* NiO [Fm-3m]: SOGGA (remark: not the ground state; doubtful: the moment doesn't fit the electron count, so bands are partly filled on this k-mesh) largest spin moment on one atom 1.275 μB [observed: ordered moment 1.9 μB (for Ni)]
* LiFeSi2O6 [C2/c]: r²SCAN (remark: not the ground state) largest spin moment on one atom 4.051 μB